First-principles data

## Cr3B2 (space group P4/mbm, tetragonal), (111) facet
r²SCAN results
γ_surf: 3.28 J m-2

## chalcopyrite cadmium silicon arsenide (space group I-42d, tetragonal)
HSE06 results
calculated direct gap Eg^dir: 1.44 eV
density: 5.03 g/cm³
experiment: band gap 1.6 eV, density 5.12 g/cm³ (chalcopyrite, 298 K, X-ray)

## OsWV2 (space group Fm-3m, cubic)
r²SCAN results
average energy of a set of vacancies: 2.47 eV

## Tm2S3 (thulium(III) sulfide) (space group P21/m, monoclinic), cadmium dopant on a thulium site (Cd_Tm)
the study of a defect (r2SCAN, against HSE06's band edges, with one trapped carrier's self-interaction removed) results
E_form (mid-gap Fermi level, growth conditions favoring the defect): 0.71 eV